First-principles data

crystal	symmetry	system	theory	remark	result
H-terminated Si0.5Ge0.5(001)-(2×1) apart from the reaction site, pseudomorphically strained to Si (−2.0%)	-	reaction Cl* + H* → HCl(g) (recombinative desorption) at the two atoms of one dimer (Si-Cl and Si-H), 2.36 nm² cell	HSE06-D3(BJ)//r²SCAN+rVV10 with a ωB97M-V cluster correction	not checked against measurements; one random arrangement of the alloy	energy of reaction to the separated products 3.08 eV; reaction energy to the adsorbed products, before desorption 2.90 eV; desorption energy of the gaseous product 0.18 eV
amorphous Al2O3 with 7.2 OH/nm²	-	reaction Mo(CO)6 → Mo(CO)5* + CO at a full inhibitor layer of butylamine (bound by BuNH2 + OH* → C4H10N* + H2O; 3.6 per nm²), 1.11 nm² cell, gas at 10 Pa	transition-state theory on r²SCAN+rVV10	not checked against measurements; an unconfirmed saddle; one patch of a glass that a learned potential made; the slab has a lower form; with estimated vibrations	Arrhenius activation energy of the reaction from the adsorbed state at 250 °C 1.32 eV; log10(A / s⁻¹) for the reaction from the adsorbed state at 250 °C 11.3; decadic logarithm of the rate coefficient in s⁻¹ for reaction out of the adsorbed state at 250 °C -1.4; base-10 logarithm of the reverse rate coefficient in s⁻¹ at 250 °C 11.3; log10 of the fraction of impinging molecules that react at 250 °C -13.7
Pd2Al3	P-3m1	0.2 at.% excess Al	RPBE + transition-state theory with r²SCAN vibrations	the same calculation in r2SCAN missed its lab check on diffusion in compounds; a lower path may exist	E_a of the formula-unit net-transport diffusivity (not tracer) at 300 °C, ⊥ c 2.64 eV; common logarithm of the basal-plane net-transport diffusivity (not the tracer value) of whole formula units in cm²/s at 100 °C -32.3; common logarithm of the basal-plane net-transport diffusivity (not the tracer value) of whole formula units in cm²/s at 300 °C -21.1; common logarithm of the basal-plane net-transport diffusivity (not the tracer value) of whole formula units in cm²/s at 400 °C -17.6
second transition state in the aqueous oxidation of the Ge-H bond of Ge(SiH3)F2-H (a cluster model of SiGe) by H2O2	-	3 further explicit waters, etchant at 1 mol/L, multistep oxidation; at this point: H-O forms, Ge-H breaks and O-O breaks	ωB97M-V/SMD//B3LYP-D4	probably too high, as this functional overestimates saddles with a long O-O bond	Wiberg bond index (WBI) for the Ge-H bond to the departing group 0.63; net atomic charge of the germanium centre from intrinsic atomic orbitals 1.17 e; IAO-derived partial atomic charge on the H being displaced -0.03 e
β-Si3N4(0001) terminated with 6.0 NH2 and 6.0 NH groups per nm²	-	reaction N-SiH2I* + NH3 → N-SiH2(NH2)* + HI (co-reactant's ligand exchange; following N-H* + SiH2I2 → N-SiH2I* + HI; the grafted Si is bonded to one NH of the surface), 1.50 nm² cell	transition-state theory on ωB97M-V//r²SCAN+rVV10	r2SCAN+rVV10 missed its lab check on barriers; the products lie above the transition state	log10(k/s⁻¹) from the adsorbed state at 300 °C 7.5; log10(k/s⁻¹) from the adsorbed state at 400 °C 8.0
gas-phase reaction ZnCl(NiPr2) → ZnCl(NHiPr) + propene	-	-	transition-state theory on ωB97M-V//PBE0-D3(BJ)	not checked against measurements	log10 of the HPL rate constant k∞ in s⁻¹ at 200 °C -17.0; log10 of the HPL rate constant k∞ in s⁻¹ at 300 °C -11.7; log10 of the HPL rate constant k∞ in s⁻¹ at 400 °C -8.0
monoclinic hafnium dioxide	P21/c	Mo_Hf	r²SCAN with HSE06 band edges	such peaks were too low in GaN	luminescence band maximum for radiative capture of an electron by the defect with charge +1 2.06 eV
(Mg, Ta) co-doped layered hexagonal AlN with 16.7% Mg and 8.33% Ta on the cation sites, layers held flat	-	stress-free, one quasi-random Al36Mg8Ta4N48 cell	DFT-LDA	not checked against measurements	energy relative to the wurtzite-type (B4) structure 84.2 meV per formula unit
amorphous indium zinc oxide with an atomic In:Zn ratio of 1:2	-	Zn atom (neighbours O at 1.95, 1.99 and 2.00 Å; H at 1.64 and 1.85 Å; nearest metal Zn at 2.80 Å; 1.64 Å from the defect) at an O vacancy holding two H (charge +1; as two H on metals; the missing O was bonded to 1 In and 3 Zn; nearest metals Zn at 1.7 Å, In at 1.9 Å, Zn at 2.2 Å, Zn at 2.7 Å and In at 3.2 Å)	LAK on r²SCAN geometries	a learned potential made the glass; this form is never the stable one in HSE06	s-projected atomic spin population (PAW sphere) -0.012 electrons; p spin population ρ_p inside the atom's PAW sphere -0.005 electrons; d-orbital spin population in the atom's PAW sphere 0.095 electrons
Si_S in free-standing monolayer 1T-HfS2	-	-	rev-vdW-DF2	such values missed their lab check	trap level E_t − E_v (0/-) 1.03 eV; trap depth E_c − E_t (0/-) 0.19 eV; Fermi-level position of the 0/-1 charge-state transition, with the vacuum level as zero -5.49 eV; trap level E_t − E_v (-/2-) 1.41 eV; trap depth E_c − E_t (-/2-) -0.19 eV; Fermi-level position of the -1/-2 charge-state transition, with the vacuum level as zero -5.11 eV
gas-phase reaction P(OH)2 → P(OH) + OH	-	-	a collision-limit estimate on ωB97M(2)//PBE0-D3(BJ)	not checked against measurements	upper limit of log10 k∞ (k∞ in s⁻¹) at 200 °C -27.0; upper limit of log10 k∞ (k∞ in s⁻¹) at 300 °C -19.4; upper limit of log10 k∞ (k∞ in s⁻¹) at 400 °C -14.0
anatase TiO2:Sc,Sb (2 Sc and 2 Sb at Ti sites, 8-formula-unit cell)	-	lowest arrangement found, stress-free, space group P2221, the ideal anatase cell's axes a ≤ b	DFT-LDA	the same calculation in PBEsol on the r2SCAN+rVV10 structure missed its lab check	ion-clamped dielectric constant in the a direction 5.16; high-frequency dielectric constant along b 5.16; optical permittivity ε_∞ along c 5.11